DFT results

tetragonal rutile vanadium dioxide
functional: DFT (LDA)
magnetization M: 0.3 μ_B/atom

PbMnBr4 in P2/m, sheet, 2 layers
functional: DFT (LDA)
magnetization M: 0.8 μ_B/atom

orthorhombic V2Pt3Pd intermetallic in Cmmm, (010) slab, film thickness 11.4 Å
functional: DFT-PBEsol
magnetization M: 0.3 μ_B/atom

Fe6AlGaSi4 in P6/mmm
functional: HISS
magnetization M: 1.0 μ_B/atom

BaEr2NiO5 in Immm, (100) surface, 3.7 Å film
functional: r²SCAN+SOC
magnetization M: 0.9 μ_B/atom

trigonal Fe2CoNi3 intermetallic in P-3m1, (11-20) slab, film thickness 7.4 Å
functional: HSEsol
remark: doubtful: the cells may be in different spin or electronic states, so their differences needn't come from the stated change
magnetization M: 1.8 μ_B/atom

tetragonal Fe2CoNi4 intermetallic in I4/mmm, (110) slab, film thickness 7.0 Å
functional: DFT-PBEsol
magnetization M: 1.4 μ_B/atom

Mg2Sc2MnS6 (magnesium scandium manganese sulfide), thin film exposing the (110) face, ~10 Å thick, indexed on the ordered crystal's axes
functional: BLYP
magnetization M: 0.5 μ_B/atom

trigonal Co6PdNi intermetallic in P3m1
functional: BEEF-vdW
magnetization M: 1.4 μ_B/atom

ThCr2Si2-type GdIr2Si2, (100) slab, film thickness 6.1 Å
functional: hybrid DFT (HSE06)
remark: not the ground state
magnetization M: 1.5 μ_B/atom

V2GeO6 in C2/m, (100) surface, 20.6 Å film
functional: hybrid DFT (HSE06)
magnetization M: 0.2 μ_B/atom

Ti2NiAl3 in P63/mmc, (10-10) surface, 8.8 Å film
functional: hybrid DFT (HSE06)
magnetization M: 0.5 μ_B/atom

Ni3Co2Pt in Pm
functional: r²SCAN+rVV10
magnetization M: 1.1 μ_B/atom

trigonal PbMn2Cl6 (lead manganese chloride) in P-31m, (11-20) slab, film thickness 9.7 Å
functional: r²SCAN+rVV10
magnetization M: 1.1 μ_B/atom

monoclinic CoAgCu intermetallic in C2/m, (110) slab, film thickness 10.1 Å
functional: r²SCAN+rVV10
magnetization M: 0.6 μ_B/atom

monoclinic Co8Pt3 intermetallic in C2/m
functional: DFT-PBEsol
magnetization M: 1.3 μ_B/atom

monoclinic CoC4N2H8O4 in C2/m
functional: r²SCAN+rVV10
magnetization M: 0.2 μ_B/atom

FeBi2SnO6 in P21/c, (010) surface, 6.0 Å film
functional: DFT (r2SCAN)
magnetization M: 0.4 μ_B/atom

orthorhombic Mn3Ga2Al intermetallic in Cmmm, (010) slab, film thickness 11.4 Å
functional: hybrid DFT (HSE06)
magnetization M: 1.9 μ_B/atom

tetragonal MnRu2Al5 intermetallic in I4/mmm
functional: DFT-PBEsol
magnetization M: 0.2 μ_B/atom

tetragonal RuIr4Co3 intermetallic in P4/mmm, (110) slab, film thickness 3.7 Å
functional: r²SCAN+SOC
magnetization M: 1.2 μ_B/atom

orthorhombic Mn4Pt2CuAg intermetallic in C222
functional: DFT-PBEsol
remark: not the ground state
magnetization M: 1.9 μ_B/atom

DyAgSn in P63mc, (10-10) surface, 4.1 Å film
functional: DFT (r2SCAN)
magnetization M: 1.6 μ_B/atom

Co5Cu in P-6m2, (11-20) surface, 4.9 Å film
functional: DFT (r2SCAN)
magnetization M: 1.6 μ_B/atom

CrIr4, (110) film, about 8 Å thick ({210} on the underlying cubic axes)
functional: PBEsol+SOC
magnetization M: 0.2 μ_B/atom

cubic Mn4C (manganese carbide) in Pm-3m
functional: DFT (r2SCAN)
magnetization M: 2.5 μ_B/atom

hexagonal MoCo5 intermetallic in P-62m
functional: DFT-PBEsol
magnetization M: 0.6 μ_B/atom

Co3Pd2Ni3 in R3m, (11-20) surface, 6.4 Å film
functional: N12
magnetization M: 0.9 μ_B/atom

Sc2ZrCo3 in P4/mmm
functional: DFT-PBEsol
magnetization M: 0.2 μ_B/atom

orthorhombic CrIr5 intermetallic in Amm2, (110) slab, film thickness 3.4 Å
functional: DFT-PBEsol
magnetization M: 0.1 μ_B/atom

Zn4RuO6 in R-3c
functional: DFT-PBEsol
magnetization M: 0.2 μ_B/atom

orthorhombic MnFe3Co2 intermetallic in Cmmm, (100) slab, film thickness 7.9 Å
functional: hybrid DFT (HSE06)
magnetization M: 2.8 μ_B/atom